With r²SCAN+rVV10, we obtain for the reaction W-O + H2O → W-OH + H-O of one molecule with one W-O bond in non-crystalline WO3 (in the reactant complex for cleavage of one typical W–O bond (length 1.94 Å, W–O–W angle 121°, W center bound to 6 O, departing O to 2 W)) (remark: a learned potential made the glass; other bonds change too; its cells are open ones, with large voids) a distance between the attacked W and the leaving O of 1.94 Å, a W–O distance (attacked atom to the molecule's O) of 4.65 Å, a d(O_molecule–H_transferred) of 0.97 Å and a distance between the leaving-group oxygen and the transferring hydrogen of 5.45 Å.